DFT results

BaMgNF (space group P4/nmm); r2SCAN meta-GGA; formation energy -2.0 eV/atom